Within r2SCAN+rVV10, Mg2AsI (R-3m) is found to have a m_h* along the heaviest direction of 15.49 m₀, an energy separation between the highest and second-highest valence bands at the VBM k-point of 0.00 eV and a limited electron density-of-states effective mass of 0.60 m₀. Within r2SCAN+rVV10, tetragonal calcium hydride bromide (P4/nmm) is found to have a m_h* along the heaviest direction of 2.73 m₀, an energy separation between the highest and second-highest valence bands at the VBM k-point of 0.19 eV, a minimum interband spacing to the next-higher band over near-edge electron states of 0.60 eV, a smallest energy separation to the next band among states near the valence band maximum of 0.07 eV, an energy separation between the CBM and the opposite-spin conduction band edge of 0.00 eV and a depth of the highest opposite-spin valence state below the valence band maximum of 0.00 eV. tetragonal Bi3O2SCl3 (P4mm) was studied in r2SCAN+rVV10 (remark: or more), where its m_h* along the heaviest direction equals 50 m₀. SrGeN2 (I-42d) was studied in r2SCAN meta-GGA, where its m_h* along the heaviest direction equals 2.93 m₀, its energy separation between the highest and second-highest valence bands at the VBM k-point equals 0.43 eV, its minimum interband spacing to the next-higher band over near-edge electron states equals 0.79 eV and its smallest energy separation to the next band among states near the valence band maximum equals 0.34 eV. Within r2SCAN meta-GGA, Rb2TiO3 (Cmcm) is found to have a m_h* along the heaviest direction of 30.31 m₀, an energy separation between the highest and second-highest valence bands at the VBM k-point of 0.21 eV, a minimum interband spacing to the next-higher band over near-edge electron states of 0.10 eV and a smallest energy separation to the next band among states near the valence band maximum of 0.00 eV. orthorhombic AgIn3Se5 (C222) was studied in r2SCAN+rVV10, where its m_h* along the heaviest direction equals 8.74 m₀, its energy separation between the highest and second-highest valence bands at the VBM k-point equals 0.19 eV, its minimum interband spacing to the next-higher band over near-edge electron states equals 1.28 eV, its smallest energy separation to the next band among states near the valence band maximum equals 0.10 eV, its energy separation between the CBM and the opposite-spin conduction band edge equals 0.00 eV and its depth of the highest opposite-spin valence state below the valence band maximum equals 0.00 eV. Within r2SCAN+rVV10, rhombohedral thallium antimony sulfide (R-3m) is found to have a m_h* along the heaviest direction of 0.24 m₀, an energy separation between the highest and second-highest valence bands at the VBM k-point of 2.30 eV, a minimum interband spacing to the next-higher band over near-edge electron states of 1.22 eV, a smallest energy separation to the next band among states near the valence band maximum of 2.18 eV and a highest conduction- or valence-band effective mass m* in any direction of 0.24 m₀. Within r2SCAN+rVV10, rhombohedral cesium silver antimony iodide (R-3) is found to have a m_h* along the heaviest direction of 0.34 m₀, an energy separation between the highest and second-highest valence bands at the VBM k-point of 0.87 eV, a minimum interband spacing to the next-higher band over near-edge electron states of 2.14 eV, a smallest energy separation to the next band among states near the valence band maximum of 0.78 eV, a highest conduction- or valence-band effective mass m* in any direction of 0.34 m₀ and a heavier of the conduction- and valence-band DOS masses of 0.97 m₀. Within r2SCAN+rVV10, trigonal Mn2PbAs2 (P-3m1) is found to have a m_h* along the heaviest direction of 6.86 m₀, an energy separation between the highest and second-highest valence bands at the VBM k-point of 0.00 eV, a minimum interband spacing to the next-higher band over near-edge electron states of 0.55 eV and a smallest energy separation to the next band among states near the valence band maximum of 0.00 eV. rhombohedral Ca2PI (R-3m) was studied in r2SCAN+rVV10, where its m_h* along the heaviest direction equals 2.68 m₀, its energy separation between the highest and second-highest valence bands at the VBM k-point equals 0.00 eV, its minimum interband spacing to the next-higher band over near-edge electron states equals 1.34 eV, its smallest energy separation to the next band among states near the valence band maximum equals 0.00 eV and its limited electron density-of-states effective mass equals 1.15 m₀.